Formula  Space group  Case  Theory  Remark  Result
TMS-functionalized α-cristobalite SiO₂(101) with 2.4 O-TMS and 2.4 OH per nm²  -  O atom (in a molecule with no bond to the surface; bonded to 2 H; accepting an H bond from O, donating 2 H bonds to O) of intact adsorbed H2O, θ = 0.61 nm⁻²  r2SCAN+rVV10  one of several forms of this termination  d_O-H 0.97 Å; H···acceptor distance of the hydrogen bond accepted from O 1.66 Å; d_min(H···O) as H-bond donor 1.87 Å; height above the topmost non-hydrogen atom of the adsorbate-free surface -2.0 Å
the reaction H2* → 2 H* on Al/Rh-terminated RhAl(110) precovered with 13.8 H per nm²  -  1.01 nm² cell  rev-vdW-DF2  getting through the layer probably has a higher barrier  length of the breaking H-H bond at the TS 1.16 Å; abs(ν_imag) at the TS, rigid slab 769 cm^-1; total net Bader charge of the adsorbed species in the TS geometry -0.12 e; zero-point vibrational energy correction to the forward reaction barrier 0.02 eV
4H-SiC  P63mc  Al on Si's site next to interstitial O, in its lowest form at each charge  HSE06  not checked against measurements  thermodynamic transition level ε(+1/0) relative to the valence band maximum at a hydrostatic volumetric strain of -1.5% 0.278 eV; thermodynamic transition level ε(+1/0) relative to the valence band maximum at a hydrostatic volumetric strain of +1.5% 0.261 eV; defect level E(+1/0) − E_v, (001) biaxial strain of -2% 0.172 eV; defect level E(+1/0) − E_v, (001) biaxial strain of +2% 0.150 eV; ε(+1/0) − E_VBM for the lowest-energy orientation under [100] uniaxial stress at -1% strain 0.189 eV; ε(+1/0) − E_VBM for the lowest-energy orientation under [100] uniaxial stress at +1% strain 0.225 eV
single Zr atom on freestanding monolayer 1H-MoTe₂ with an O_Te substitutional defect in the upper face  -  -  HSE06+rVV10 on r2SCAN+rVV10 geometries  not checked against measurements; a trap on the path costs more to leave; from below, a trap on the path costs more to leave; assumes that the spin changes freely  ΔE‡ for downward passage through the sheet, relative to the landing site on the upper face 2.47 eV; activation energy for passing through the sheet from below, starting from the landing site 0.40 eV
zinc-blende ZnS  F-43m  O on S's site  DD-RSH-CAM  -  r_min(O–Zn), charge state q = 0 2.05 Å; O dopant offset from the lattice site at q = 0 0.00 Å
In-Ga-Zn oxide (amorphous, 5:1:3 metal atomic ratio)  -  Zn atom (bonded to 4 O; 3.92 Å from the defect) at an O vacancy holding two H (charge 0; as two H on metals; the missing O was bonded to 2 In, 1 Ga and 1 Zn; nearest metals Zn at 2.1 Å, Ga at 2.1 Å, In at 2.2 Å, In at 2.3 Å and In at 3.4 Å)  HSE06 on r2SCAN geometries  such values missed their lab check; a learned potential made the glass  ⁶⁷Zn quadrupolar coupling constant C_Q 18.8 MHz
the gas-phase silylation CrO2Cl2 + Si2Cl6 → CrO2(SiCl3)Cl + SiCl4  -  -  transition-state theory with Eckart tunneling on PBE0-D3(BJ)//ωB97X-D3(BJ)  not checked against measurements  decadic logarithm of the reaction rate constant in cm³ per molecule per second at 100 °C in the high-pressure limit -45.5; decadic logarithm of the reaction rate constant in cm³ per molecule per second at 200 °C in the high-pressure limit -39.2; decadic logarithm of the reaction rate constant in cm³ per molecule per second at 300 °C in the high-pressure limit -35.0; decadic logarithm of the reaction rate constant in cm³ per molecule per second at 400 °C in the high-pressure limit -32.1
gaseous BCl2(NSi2H6)  -  name: dichloro(disilylamino)borane  G0W0@ωB97X-D3(BJ)//ωB97X-D3(BJ)  not checked against measurements  binding energy of the occupied level numbered 15 from the HOMO, degenerate sets counted once 25.4 eV; binding energy of the occupied level numbered 16 from the HOMO, degenerate sets counted once 25.8 eV; binding energy of the occupied level numbered 17 from the HOMO, degenerate sets counted once 27.4 eV
Ba-doped polar orthorhombic HfO₂ (Pca2₁) with Ba on 6.25% of cation sites and charge-compensating vacancies on 3.12% of O sites  -  (111) film, 0% epitaxial strain, one Hf₃₀Ba₂O₆₂ SQS supercell  HSE06 on r2SCAN+rVV10 geometries  not checked against measurements  theoretical energy gap (counting any defect levels) 5.44 eV
thermal Cu ALD on Cu(111) (Cu(acac)2 + O₃)  -  doses: 10 Pa for 2 s then 100 Pa for 10 s, with 5 s purges, acac: acetylacetonate  a mean-field microkinetic model on r2SCAN+rVV10//rev-vdW-DF2 (worse than guessing on published processes)  this model missed its lab check; the growth of metal is probably false, as such processes give oxides; the precursor already loosens a ligand as it lands; the model has no sink for the precursor's carbon, so any that stays limits growth; saturation is unsure, as dense layers rebuild the surface; unlimited, CVD-like growth from an endless supply of gas, with solid C favoured  net growth per cycle (GPC) of Cu at 400 °C 99 atoms/nm²
clean amorphous HfO₂  -  F atom (bonded to Hf of the surface) of reacted HF (split into F (on Hf) and H (on O)), θ = 0.84 nm⁻²  HSE06 ΔSCF on r2SCAN+rVV10 geometries  its lab check passed, but had no case like this; one small patch, and a learned potential made the glass; other products may be lower  F 1s BE (vs. E_vac of the adsorbate-free surface, one-point calibration to experiment) 689.58 eV
gas-phase reaction HfCpCl3 + B(OH)(OSiH3)2 → Hf(OB(OSiH3)2)Cl3 + CpH  -  second reactant: a molecular model of boron's hydroxyl; surface modeled: silica  ωB97M-V//ωB97X-D3(BJ)  not checked against measurements; another of the model's groups binds in the highest saddle, which may lie too low; part of the path wasn't followed, so the barrier may be higher  enthalpy barrier at 298 K with respect to the free reactants on the singlet potential energy surface 62.6 kJ mol⁻¹
bare Ge(100), with buckled dimers (p(2×2))  -  C atom (bonded to 2 F and C, and to Ge of the surface; C-F 1.37 Å, C-C 1.50 Å, C-surface Ge 2.05 Å) of intact adsorbed hexafluorobutadiene, coverage 0.78 per nm²  PBEsol ΔSCF on r2SCAN+rVV10 geometries  its lab check passed, but had no case like this  C 1s BE (vs. E_vac of the adsorbate-free surface, one-point calibration to experiment) 293.04 eV
β-Si₃N₄(10-10) with NH₂ and NH coverages of 4.5 and 4.5 nm⁻²  -  band of the antisymmetric C-H stretch of CH3 bonded to N (the highest in wavenumber of 3 such; 5 modes per cell) at the reacting site after the step N-H* + Hf(NMe2)4 → N-Hf(NMe2)3* + HNMe2, 1.3 nm² supercell  PBEsol  not checked against measurements; the product may have lower forms  IR intensity per cell with the field normal to the surface 17 km/mol
the aqueous equilibrium [Pd(C3H4N2)(H2O)3]²⁺ + C3H4N2 ⇌ [Pd(C3H4N2)2(H2O)2]²⁺ + H2O  -  ligand, in any protonation state: pyrazole  PBE0-D3(BJ)/SMD//B3LYP-D4 with 12 explicit outer waters  the same calculation in ωB97M-V/SMD missed its lab check; the method's mean absolute error on like measurements is 3.3 log units  log10 K_assoc at T = 25 °C 9.3
F/HfN(100) with 7.4 F atoms nm⁻² adsorbed on the originally clean surface  -  surface unit cell of 0.81 nm²  r2SCAN+rVV10  r2SCAN+rVV10's magnetism here may be an artefact  total number of ruptured back bonds in the cell 0
In-Ga-Zn oxide (amorphous, 3:1:2 metal atomic ratio)  -  O atom (bonded to 2 In and 1 Ga; 3.93 Å from the defect) at interstitial H (charge +1; as a hydroxyl; nearest metals Zn at 2.4 Å, Zn at 2.5 Å, Zn at 2.7 Å, Zn at 2.8 Å and Ga at 3.1 Å)  r2SCAN  such values missed their lab check; a learned potential made the glass  oxygen-17 quadrupolar coupling C_Q 4.99 MHz; η_Q 0.26
amorphous Ga-Zn oxide (Ga:Zn = 2:1)  -  Zn atom (bonded to 5 O; 3.12 Å from the defect) at interstitial H (charge -1; as a hydroxyl; nearest metals Ga at 2.4 Å, Zn at 2.7 Å, Ga at 2.7 Å, Ga at 3.0 Å and Zn at 3.1 Å)  HSE06 on r2SCAN geometries  such values missed their lab check; a learned potential made the glass; metals trap two of the electrons  ⁶⁷Zn quadrupolar coupling constant C_Q 15.5 MHz
N₂H₄ adsorbed on hydroxylated wurtzite ZnO(0001) with 5.6 bridging OH per nm²  -  molecularly adsorbed at 0.92 per nm²  rev-vdW-DF2//r2SCAN+rVV10  not checked against measurements; the slab has an unscreened polarization field; a bond of the surface opens  adsorption energy (negative if bound) -1.57 eV
Er-doped polar orthorhombic HfO₂ (Pca2₁) with Er on 6.25% of cation sites and charge-compensating vacancies on 1.56% of O sites  -  film orientation (001), biaxial strain 0%, one Hf₃₀Er₂O₆₃ SQS, switching path: uniform, via tetragonal  r2SCAN  the same calculation in r2SCAN+rVV10 missed its lab check; the tetragonal structure is no minimum here, so the path may pass by others; real films switch at far lower fields  intrinsic coercive field from the maximum slope of the switching path, forward 14.6 MV/cm; backward intrinsic coercive field (maximum-slope estimate from the switching path) 12.9 MV/cm
Mo(C₆H₆)₂* dissociation into Mo(C₆H₆)* and C₆H₆* on Mo(321)  -  -  harmonic transition-state theory on RPBE//rev-vdW-DF2  an adsorbate's ring lies on the surface, and has nearly left its metal; close to its periodic image, so may depend on the cell's size; the barrier may be too low, as DFT didn't follow the whole path; DFT didn't follow the whole path; an earlier saddle may be higher  decadic logarithm of the forward rate coefficient in s⁻¹ at 200 °C 9.6; decadic logarithm of the forward rate coefficient in s⁻¹ at 300 °C 10.2; decadic logarithm of the forward rate coefficient in s⁻¹ at 400 °C 10.6; log10 of the site-normalized backward rate constant in s⁻¹ at unit coverages, 300 °C 4.7
non-crystalline In-Ga oxide of metal composition In:Ga = 2:1  -  O atom (bonded to 3 In and 1 Ga; 3.49 Å from the defect) at interstitial H (charge -1; as a hydroxyl; nearest metals Ga at 2.4 Å, In at 2.5 Å, In at 2.7 Å, In at 2.7 Å and In at 2.8 Å)  HSE06 on r2SCAN geometries  such values missed their lab check; a learned potential made the glass; metals trap two of the electrons, and in HSE06 such forms are almost never as stable as charge +1; the sign means little, as η is near 1  oxygen-17 quadrupolar coupling C_Q 1.60 MHz
co-substituted antipolar Pbca-Hf₀.₅Zr₀.₅O₂ with Y at a cation fraction of 3.12% and H at an anion fraction of 1.56%  -  unstressed, disorder represented by a single Zr₁₆Hf₁₅YO₆₃H quasirandom cell  r2SCAN+rVV10  -  mean Y charge state from Bader partitioning, positive for electron loss 2.22 e; mean Hf charge state from Bader partitioning, positive for electron loss 2.73 e; mean Zr charge state from Bader partitioning, positive for electron loss 2.69 e; mean O charge state from Bader partitioning, positive for electron loss -1.36 e; mean H charge state from Bader partitioning, positive for electron loss -0.66 e
dissociation of adsorbed HCOOH into adsorbed COOH and H on the Ir(211) surface precovered with 1.6 MeCp ligands per nm²  -  1.82 nm² surface supercell  RPBE//rev-vdW-DF2  any barrier to entering the layer is left out  transition-state energy referenced to the vapor-phase reactant -0.14 eV
single Re adatom on clean tetragonal W₂N(001) (β-Mo₂N structure)  -  adsorbate–surface reactions permitted  PBEsol  the same calculation in r2SCAN+rVV10 missed its lab check; it reacts with the surface, and a lower structure may well be missing; the surface is metastable, as it has a lower form  energy gain on adsorption of an isolated atom, E(slab) + E(free atom) − E(adatom/slab) 7.80 eV
In-Ga-Zn oxide (amorphous, 1:3:2 metal atomic ratio)  -  Ga atom (bonded to 4 O; 3.22 Å from the defect) at an O vacancy holding two H (charge 0; as two H on metals; the missing O was bonded to 1 Ga and 3 Zn; nearest metals Zn at 1.7 Å, Zn at 2.0 Å, Ga at 2.3 Å, Zn at 2.9 Å and Ga at 3.2 Å)  HSE06 on r2SCAN geometries  such values missed their lab check; a learned potential made the glass  ⁷¹Ga quadrupole coupling constant (C_Q) -20.1 MHz
surface reaction cyclo[CH(SiCl₂)CHCHCHCH]* -> cyclo[CH(SiCl)CHCHCHCH]* + Cl* on the (110) face of tetragonal MoSi₂, Mo/Si-terminated  -  -  rev-vdW-DF2  this method missed its lab check  forward activation barrier from the adsorbed reactant 0.04 eV
amorphous-phase Ga₂O₃  -  O atom (bonded to 3 Ga; 2.99 Å from the defect) at an O vacancy (charge 0; the missing O was bonded to 3 Ga; nearest metals Ga at 1.4 Å, Ga at 1.8 Å, Ga at 2.2 Å, Ga at 2.8 Å and Ga at 3.0 Å)  r2SCAN  such values missed their lab check; a learned potential made the glass  oxygen-17 quadrupolar coupling C_Q 4.51 MHz; η_Q 0.51
amorphous In-Zn oxide (In:Zn = 1:5)  -  O atom (bonded to 2 In and 1 Zn at 1.96 to 2.14 Å), defect-free, quenched sample 3  HSE06 on r2SCAN geometries  such values missed their lab check; a learned potential made the glass  oxygen-17 quadrupolar coupling C_Q 5.64 MHz
In-Ga-Zn oxide (amorphous, 4:1:1 metal atomic ratio)  -  Zn atom (bonded to 5 O; 3.94 Å from the defect) at interstitial H (charge -1; as H on metal; nearest metals Ga at 1.6 Å, In at 2.0 Å, In at 3.1 Å, In at 3.3 Å and In at 3.4 Å)  r2SCAN  not checked against measurements; a learned potential made the glass; usually not the lowest form at this charge; includes a lasting rearrangement of the glass; without the cell's charged background, about 0.2 eV higher per unit of positive charge; with the core hole its sign may differ  Zn 1s binding energy shift in the initial-state approximation, relative to the Zn mean in the pristine film -0.10 eV; ΔE_B(Zn 1s, initial state) with respect to the same site in the defect-free cell 0.05 eV
Pd_5/Si(100)-p(2×2), clean, asymmetric dimers  -  not reacted with the substrate  r2SCAN+rVV10  this method missed its lab check; an atom lies within the surface; rests on an intact structure that is metastable against reacting with the surface; the flat form isn't level  heaped or upright form energy, taken relative to the flat-lying form 0.26 eV
missing O atom near the SiO₂-on-4H-SiC interface on the polar faces (model 3)  -  5.6 Å into the amorphous SiO2 from interface 1, the Si face, (0001), of 4H-SiC against SiO2, total charge 0, reaction: Si-Si + H2 → Si-H + H-Si  r2SCAN+rVV10 + transition-state theory with a kT/h prefactor  one path at one site in one model; may include a change elsewhere in the stack; not checked against measurements  lg(k_f/s⁻¹), ZPE-corrected, at 125 °C -12.6; lg(k_f/s⁻¹), ZPE-corrected, at 400 °C -2.0; log10 k_−1 (k_−1 in s⁻¹, reverse step, ZPE-corrected) at 125 °C -27.8; log10 k_−1 (k_−1 in s⁻¹, reverse step, ZPE-corrected) at 400 °C -10.9